Calculated properties

We ran DFT (LDA) on monoclinic TiSiN₂O [Cm] (remark: doubtful: it includes the strain energy of another functional's geometry) and found that its heat of formation is -2.0 eV/atom.
We ran PET-OMAD-S (machine-learned potential) on MgCu2-type Al₂Sc and found that its heat of formation is -0.5 eV/atom. When Al2Sc (Fd-3m) is measured, the formation enthalpy is -141.6 kJ/mol (reaction calorimetry).
We ran PBE+D3(BJ) on In2Ga2Te3S [R3m] and found that its heat of formation is -0.3 eV/atom.
We ran DFT (r2SCAN) on BaAg2SnSe4 [I222] (remark: doubtful: it includes the strain energy of another functional's geometry) and found that its heat of formation is -0.9 eV/atom.